Simulation summary

DFT (LDA) gives the (100) surface plane of TiNbO4 (titanium niobium oxide) (Cmmm, orthorhombic) (film 6.6 angstroms in thickness) an E_surf of 0.84 J m⁻².

DFT (r2SCAN) gives the (001) surface plane of Ta2NbSi6 (tantalum niobium silicide) (C222, orthorhombic) (film 19.7 angstroms in thickness) (remark: doubtful: it includes the strain energy of another functional's geometry) an E_surf of 2.54 J m⁻².

DFT (LDA) gives the (010) surface of HfTiGe2 (Amm2) (5.7 Å film) (remark: doubtful: it includes the strain energy of another functional's geometry) an E_surf of 1.91 J m⁻².

PET-MAD-S 1.6 (machine-learned potential) gives the Hg2AsI (11-20) surface (R3m, rhombohedral) (film 6.8 angstroms in thickness) an E_surf of 0.10 J m⁻².

MEAM (force field) predicts that the (111) surface of NiCu2 (Fm-3m) (12.7 Å film) has an E_surf of 0.94 J m⁻².

DFT-PBE predicts that the monoclinic gallium oxide (110) surface (film 6.0 angstroms in thickness) has an E_surf of 0.99 J m⁻².

DFT-PBE gives the (11-20) surface of delafossite AgAlO2 (R-3m) (8.7 Å film) an E_surf of 1.11 J m⁻².

DFT (r2SCAN) predicts that the C40 niobium disilicide (0001) surface (P6_222, hexagonal) (film 10.9 angstroms in thickness) (remark: doubtful: it includes the strain energy of another functional's geometry) has an E_surf of 2.37 J m⁻².

DFT (LDA) predicts that the Hf4C3N (11-20) surface (R-3m, rhombohedral) (film 4.9 angstroms in thickness) (remark: doubtful: it includes the strain energy of another functional's geometry) has an E_surf of 4.03 J m⁻².

RPBE gives the fcc silver (111) surface (film 7.2 angstroms in thickness) an E_surf of 0.55 J m⁻². As measured, Ag (Fm-3m) has a mean surface energy of 1.14 J/m² (crystal-vapor).

SevenNet-0 (machine-learned potential) predicts that the (010) surface plane of InSc2N3 (indium scandium nitride) (Immm, orthorhombic) (film 4.5 angstroms in thickness) has an E_surf of 0.89 J m⁻².

EAM (force field) gives the (100) surface plane of WMo5 intermetallic (C2/m, monoclinic) (film 7.7 angstroms in thickness) an E_surf of 2.55 J m⁻².

MEAM (force field) gives the (100) surface of Pt2Ni3 (C2/m) (11.2 Å film) an E_surf of 2.02 J m⁻².

DFT-PBEsol gives the (100) surface of Cs2PdI6 (I4/mmm) (8.9 Å film) an E_surf of 0.12 J m⁻².

DFT-PBEsol gives the (11-20) surface of theta-TaN (P-6m2) (8.8 Å film) an E_surf of 3.46 J m⁻².

optB88-vdW gives the IrCoGeSi (100) surface (P2_1, monoclinic) (film 9.4 angstroms in thickness) (remark: doubtful: it includes the strain energy of another functional's geometry) an E_surf of 1.35 J m⁻².

DFT-PBEsol gives the CsTlClI (110) surface (P4mm, tetragonal) (film 13.7 angstroms in thickness) an E_surf of 0.08 J m⁻².

PET-OMat-S (machine-learned potential) predicts that the fcc cobalt (001) surface (film 14.0 angstroms in thickness) has an E_surf of 2.60 J m⁻². When Co (Fm-3m) is measured, the mean surface energy is 1.95 J/m² (solid at melting point).

SevenNet-0 (machine-learned potential) gives the In2SnSiO7 (010) surface (Cm, monoclinic) (film 4.4 angstroms in thickness) an E_surf of 1.08 J m⁻².

DFT (LDA) predicts that the (11-20) surface of CdHg2S3 (P3m1) (4.2 Å film) (remark: doubtful: it includes the strain energy of another functional's geometry) has an E_surf of 0.35 J m⁻².

WC predicts that the (110) surface of ZrTiN2 (P4/mmm) (11.0 Å film) (remark: doubtful: it includes the strain energy of another functional's geometry) has an E_surf of 1.45 J m⁻².

DFT-PBE predicts that the (010) surface plane of MoFeP (molybdenum iron phosphide) (Pnma, orthorhombic) (film 5.5 angstroms in thickness) (remark: doubtful: it includes the strain energy of another functional's geometry) has an E_surf of 2.80 J m⁻².

MACE-MPA-0 (machine-learned potential) gives the (100) surface of Fe3Co2Ni (Cmmm) (7.8 Å film) an E_surf of 2.30 J m⁻².

DFT-PBE gives the (010) surface of LuSc2N3 (Immm) (9.2 Å film) an E_surf of 1.14 J m⁻².